Computed values

Cs2TaNbO6 (No. 25), (001) biaxial strain, ε = -1.2% / r²SCAN (remark: doubtful) / effective mass of electrons: 0.56 m_e
Ge3Si (P-4m2), -1% biaxial strain in the (100) plane / GFN1-xTB (tight binding) / average volume per atom: 23 Å3/atom
Fe3CoPtNi (No. 99), (001) biaxial strain, ε = -1% / revPBE / average DOS within approximately ±0.2 eV of the Fermi level: 0.899 states/eV per atom / spin polarization around the Fermi energy: -64.69 % / highest spin moment of any atom: 2.777 μ_B
CdS (cadmium sulfide) (No. 216), lattice parameters set to CdSe values / GGA-PBEsol / average nearest-neighbor distance: 2.637 Å / mean bond length between the S site and its 4 nearest neighbours: 2.637 Å
ZrSi2O6 (No. 21), +1% [100] uniaxial strain / PET-OMAD-S (machine-learned potential) / E(ε) − E(0): 0.503 meV/atom / uniaxial stress (+ tensile, − compressive): 0.768 GPa
GeBi3InTe7 (P3m1), at 2 GPa / HSE06@PBE / computed minimum direct band gap: 0.790 eV
Sb (antimony) (No. 141) / r²SCAN / average DOS within approximately ±0.2 eV of the Fermi level: 0.502 states/eV per atom / average band velocity magnitude at E_F: 14.53 10⁵ m/s
PtNiGeSi (No. 6) / r2SCAN+rVV10 (remark: doubtful: it includes the strain energy of another functional's geometry) / E_f: -0.5 eV/atom
Sr3AsSb (Pm-3m), at 2 GPa / PET-OMat-S (machine-learned potential) / average volume per atom: 38 Å3/atom
MnCoPd2 (No. 47) / GGA-PBE / average DOS within approximately ±0.2 eV of the Fermi level: 0.838 states/eV per atom / average band velocity magnitude at E_F: 3.041 10⁵ m/s / spin polarization around the Fermi energy: -63.86 % / highest spin moment of any atom: 3.729 μ_B
RuCuAl4 (No. 129), (001) biaxial strain, ε = -1% / PET-OMat-S (machine-learned potential) / E(ε) − E(0): 1.204 meV/atom / avg. in-plane stress (+ = tension): -1.148 GPa
Cd2MgMoO6 (I4/m) / GGA-PBE / average volume per atom: 12 Å3/atom